First-principles data

(0001) surface of β-Si<sub>3</sub>N<sub>4</sub> with 6.0 OH and 6.0 NH groups per square nanometre, reaction O-H* + HfI4 → O-HfI3* + HI, 1.50 nm² periodic slab model
functional: r²SCAN+rVV10
remark: the slab has a lower form
H-I distance at the transition state (a bond that the reaction forms): 1.76 Å
Hf-O distance at the transition state (a bond that the reaction forms): 2.01 Å
O-H distance at the transition state (a bond that the reaction breaks): 1.47 Å
Hf-I distance at the transition state (a bond that the reaction breaks): 3.20 Å
lower bound on the transition state's imaginary frequency: 462 cm-1
zero-point correction to the transition-state energy (relative to the separated reactants): -0.17 eV

Si(100)-(2×1), with one H on each dimer atom, reaction Si-H* + TiI4 → Si-TiI3* + HI, 1.18 nm² cell
functional: r²SCAN+rVV10
H-I distance at the transition state (a bond that the reaction forms): 1.70 Å
Ti-Si distance at the transition state (a bond that the reaction forms): 2.63 Å
Si-H distance at the transition state (a bond that the reaction breaks): 2.30 Å
lower bound on the transition state's imaginary frequency: 51 cm-1